Simulation summary

When SiHCl3 adsorbate on non-crystalline Al2O3 with an areal density of 7.2 OH groups per nm² (adsorbed without dissociation, 0.90/nm²) is calculated with r²SCAN+rVV10 (remark: one small patch, and a learned potential made the glass; the surface is metastable, as it has a lower form; at best metastable, as a reacted form is lower in r2SCAN+rVV10; a bond of the surface opens), the min. d(Si–O), adsorbate Si to surface O is 1.85 angstrom, the d_min(H···Cl) for O-H···Cl hydrogen bonds donated by the surface is 2.17 angstrom, the maximum adsorption-induced Si–Cl bond length change is 0.248 angstrom and the maximum adsorption-induced Si–H bond length change is 0.007 angstrom. When SiCl4 on GaN(0001) with the top Ga atoms 75% OH- and 25% H2O-covered (adsorbed without dissociation, 0.95/nm²) is calculated with r²SCAN+rVV10 (remark: partly dissociated, with a bond stretched by over 18%; the slab has an unscreened polarization field; the surface is metastable, as it has a lower form; at best metastable, as a reacted form is lower in r2SCAN+rVV10; a bond of the surface opens), the min. d(Si–O), adsorbate Si to surface O is 1.60 angstrom, the d_min(H···Cl) for O-H···Cl hydrogen bonds donated by the surface is 1.91 angstrom and the maximum adsorption-induced Si–Cl bond length change is 0.366 angstrom.